Within PBEsol (partly with r²SCAN force constants) + T-matrix and Boltzmann transport, a Be substitutional on C in 3C-SiC (space group F-43m, no. 216) (1E20 defects/cm3 of charge +4, Be shifted off its lattice site (interstitial-like, adjacent vacancy), phonon scattering by carriers not included) (remark: the same calculation in r2SCAN missed its lab check on dopants that give free carriers; the defect's scattering is probably a little low; may not be converged in the phonon mesh; from a small supercell, whose images affect the defect strongly) is found to have a κ_lat at 300 K with boundary scattering (L = 20 nm) of 26.6 W m⁻¹ K⁻¹, a κ_lat at 300 K with boundary scattering (L = 100 nm) of 53.7 W m⁻¹ K⁻¹ and a κ_lat at 300 K with boundary scattering (L = 1000 nm) of 93.1 W m⁻¹ K⁻¹.